When the (11-20) surface of wurtzite AlP (P63mc) (9.7 Å film) is calculated with r2SCAN meta-GGA, the electron affinity is 3.7 eV.

When CuAu-ordered In₀.₅Ga₀.₅P is calculated with DFT-LDA, the bulk modulus is 79 GPa.